Calculated properties

formula, symmetry, system, functional, remark, result
scandium trialuminide, #221, off-center substitutional F at the Al site, PBEsol + defect scattering theory, not checked against measurements, residual resistivity per atomic percent in the dilute limit 19.7 μΩ cm per at.%
gas-phase dissociative ionization e⁻ + BH3(NHMe2) → BH3 + HNMe2⁺ + 2 e⁻, -, -, B2GP-PLYP-D3(BJ)//ωB97X-D3(BJ), not checked against measurements, thermochemical threshold at 0 K 9.62 eV
amorphous InGaZnO4, -, "O atom (neighbours Ga at 1.88 Å (which has 4 O), Zn at 1.99 Å (4 O), Zn at 2.00 Å (4 O), Zn at 2.05 Å (4 O); 2.63 Å from the defect) at interstitial H (charge 0; as H on metal; nearest metals Zn at 1.7 Å, In at 2.2 Å, Ga at 2.7 Å, Ga at 3.1 Å and Ga at 3.2 Å)", HSE06 on r²SCAN geometries, a learned potential made the glass; the structure isn't a minimum in HSE06; this form is never the stable one in HSE06, s-orbital spin population in the atom's PAW sphere 0.002 electrons; p contribution to the atom's net spin in its projector augmented-wave (PAW) sphere 0.063 electrons
free pair of neutral vanadium and lead atoms, -, "lowest electronic state found, relative to the separate atoms", scalar-relativistic LDA, "not checked against measurements; lacks spin-orbit coupling, which matters here", interatomic potential at 1.6 Å 13.96 eV; interatomic potential at 1.8 Å 4.666 eV; interatomic potential at 2 Å 0.319 eV; interatomic potential at 2.2 Å -1.443 eV; interatomic potential at 2.4 Å -2.445 eV
α-gallia, -, Fe on the Ga site (Fe(Ga)), r2SCAN, this charge state isn't settled, iron Bader net charge at a total defect charge of +1 1.94 e
gas-phase dissociative ionization e⁻ + AlH2(hmds) → AlH2 + hmds⁺ (rearranged) + 2 e⁻, -, hmds: bis(trimethylsilyl)amido, B2GP-PLYP-D3(BJ)//ωB97X-D3(BJ), not checked against measurements, thermochemical threshold at 0 K 10.39 eV
short-circuited Ru(0001)/Pca2_1-Hf0.5Zr0.5O2(111)/Ru(0001) heterostructure, -, "6 cation planes thick, ordered alloy, hcp Ru strained to fit the film, abrupt single-domain model, polarization counted from cubic fluorite, with 1/2 N added for each outermost cation at its top interface, polarized toward the top interface", TASK on r²SCAN+rVV10 geometries, not checked against measurements, electron barrier shift ΔΦe at the upper interface (nonstoichiometric minus stoichiometric) 0.16 eV
amorphous In-Ga-Zn oxide (In:Ga:Zn = 2:3:1), -, "In atom (neighbours O at 2.10, 2.12, 2.13, 2.25 and 2.27 Å; nearest metal Ga at 3.09 Å; 4.74 Å from the defect) at an O vacancy (charge +1; the missing O was bonded to 1 In, 1 Ga and 1 Zn; nearest metals In at 1.9 Å, Zn at 2.3 Å, Ga at 2.6 Å, In at 3.0 Å and In at 3.2 Å)", HSE06 on r²SCAN geometries, not checked against measurements; a learned potential made the glass; this method's Ga and In couplings were 30 to 70% too small in two measured radicals; the isotropic part lacks core polarization; this form is never the stable one in HSE06, Fermi contact term for ¹¹⁵In 72.1 MHz; weakest principal hyperfine coupling to the indium-115 nucleus 70.8 MHz; ¹¹⁵In hyperfine interaction along the principal axis of second-strongest coupling 71.0 MHz; A_max(¹¹⁵In) (hyperfine principal value of largest magnitude) 74.7 MHz
interstitial H in amorphous Ga-Zn oxide (Ga:Zn = 1:1), -, "162-atom sample no. 3, Fermi level at the conduction band minimum, against ½H2", HSE06 (relaxed in HSE06), a learned potential made the glass; not checked against measurements, "defect formation energy at the lowest-energy site, q = +1 -0.50 eV; minimum E_form over sites (q = -1, non-hydride structures omitted at q = -1) -0.44 eV"
gas-phase dissociative ionization e⁻ + AlMe2(hfac) → AlMe(hfac) + CH3⁺ + 2 e⁻, -, hfac: hexafluoroacetylacetonato, B2GP-PLYP-D3(BJ)//ωB97X-D3(BJ), not checked against measurements, thermochemical threshold at 0 K 12.37 eV
reaction Ru(chd)(CO)3* → Ru(cyclo[CH2CHCHCHCHCH])(CO)3* + H* on Ru(0001) precovered with 5.0 O per nm², -, "1.59 nm² cell, chd: 1,3-cyclohexadiene", RPBE//rev-vdW-DF2, "the barrier may be too high, as the path starts above the reactants' lowest state; it binds differently on the clean surface", "TS energy shift, covered minus clean surface, gas-referenced 1.20 eV"
bare Pt(111) surface, -, "reaction HfCp2Me2 → C12H15Hf* + H* (by C-H scission; HfCp2Me2 = bis(cyclopentadienyl)dimethylhafnium), 1.07 nm² cell", r²SCAN+rVV10, its electronic state is in doubt, C–H separation at the saddle point for the bond that breaks 1.45 angstrom; lower bound on the saddle-point imaginary frequency 882 cm-1; ZPE(TS) − ZPE(separated reactants) -0.08 eV